Computed values

formula  symmetry  theory  result
NaBeP  P63/mmc, #194  r2SCAN  formation energy per atom -0.59 eV atom⁻¹
Cs3PdF5  Pnma  r2SCAN  mass density 4.45 g/cc; formation energy with respect to competing phases 12 meV/atom; cohesive energy per atom 3.65 eV atom⁻¹
Sm2InGe2  P4/mbm, #127  PBEsol, harmonic  PBEsol ⟨F⟩ of Ge 105 N/m
Ca2AlGe2  P4/mbm, #127  anisotropic Eliashberg theory in PBEsol  Tc (aniso. Eliashberg) 7.0 K
CdPtF6  R-3, #148  r2SCAN  total magnetic moment per atom 0.00 μB per atom
Ca5InGe2  I4/mcm, #140  r2SCAN  formation energy per atom -0.66 eV atom⁻¹
KNa2GaO3  Pnma, #62  r2SCAN, of the electrons alone, at long wavelengths  refr. index 1.680; birefringence Δn 0.023
AlTiO3I  R-3, #148  r2SCAN  average volume per atom 20.4 Å³/atom